Rb₂Sc₄O₇ in P3̄1m by DFT (r2SCAN) => mean Bader atomic volume of rubidium 22.2 Å3, mean Bader atomic volume of scandium 9.1 Å3, mean Bader atomic volume of oxygen 15.6 Å3
Ba12Pd6Ag in Im-3 by DFT (r2SCAN) => mean Bader atomic volume of barium 37.9 Å3, mean Bader atomic volume of palladium 37.2 Å3, mean Bader atomic volume of silver 63.9 Å3
RaPtH₆ in R3̄m by DFT (r2SCAN) => mean Bader atomic volume of radium 30.4 Å3, mean Bader atomic volume of platinum 21.4 Å3, mean Bader atomic volume of hydrogen 8.5 Å3
Sr3Co2CmO8 in Cm by r2SCAN+U => mean Bader atomic volume of strontium 15.6 Å3, mean Bader atomic volume of cobalt 7.0 Å3, ⟨V_Bader⟩(Cm) 17.3 Å3, mean Bader atomic volume of oxygen 12.5 Å3